As2Be (space group I41/amd, tetragonal); r²SCAN with spin-orbit coupling; E_inv (r2SCAN, negative for inverted bands): -0.26 eV